{"compound": "SiH2 adsorbed on Ru(0001), with a quarter layer of O in hcp hollows (2×2)", "system": "coverage 0.99 per nm², intact", "method": "rev-vdW-DF2", "remark": "not checked against measurements; a bond of the surface opens", "energy of adsorption, negative when adsorption is favorable [eV]": -4.19}
{"compound": "AlH2(N(CH3)2) adsorbed on Al/Ir-terminated IrAl(110)", "method": "r²SCAN+rVV10//rev-vdW-DF2", "remark": "the same calculation in rev-vdW-DF2 missed its lab check; a bond is so stretched that an adsorbate may be little more than its pieces", "Ead (negative = bound) [eV]": -4.28, "ΔEf [Al(s), CH4(g), NH3(g), H2(g) reference] [eV]": -1.54}
{"compound": "H2 adsorbed on Rh(111)", "method": "rev-vdW-DF2", "remark": "this method missed its lab check", "Ead (negative = bound) [eV]": -0.47}
{"compound": "hydroxylated wurtzite ZnO(10-10) with 3.0 terminal OH, 3.0 bridging OH and 3.0 H2O per nm², with HfCl4 adsorbed", "system": "adsorbed without dissociation, 0.75/nm²", "method": "RPA@PBEsol//r²SCAN+rVV10", "remark": "not checked against measurements; a bond of the surface opens", "energy of adsorption, negative when adsorption is favorable [eV]": -1.94}